DFT results

1. Me-amd* + SiCl3* formation from SiCl3N(C(CH3)(NCH3))(CH3)* on (111)-oriented, Si-terminated CoSi2, Me-amd: N,N'-dimethylacetamidinate: harmonic transition-state theory on r²SCAN+rVV10//rev-vdW-DF2 (remark: the same calculation in rev-vdW-DF2 missed its lab check on barriers; only an estimate, as no saddle converged) log₁₀(k_−1/s⁻¹), reverse step, per site with θ = 1 for each reacting adsorbate, T = 300 °C -7.5, reactive sticking coefficient at 300 °C (log10) -7.2
2. surface step NH2* + O* ⟶ NH* + OH* on Mo3Si(110) terminated by Si: harmonic transition-state theory on optB88-vdW//rev-vdW-DF2 (remark: the same calculation in rev-vdW-DF2 missed its lab check on barriers) log₁₀(k_−1/s⁻¹), reverse step, per site with θ = 1 for each reacting adsorbate, T = 300 °C 9.4